Within rev-vdW-DF2//r²SCAN+rVV10, the reaction O-H* + SnMe(NMe2)3 → O-SnMe(NMe2)2* + HNMe2 (first ligand exchange) on hydroxylated α-Al2O3 (0001) with a bridging OH density of 15.3 nm⁻² (simulation box cross-sectional area: 1.37 nm2) (remark: not checked against measurements) is found to have an adsorption energy prior to reaction (negative values indicate binding) of -1.06 eV, a net energy change from isolated reactants to isolated products at the most favorable site examined of -1.32 eV and a reaction energy ΔE from non-interacting reactants to adsorbed products, desorption not included of -0.39 eV.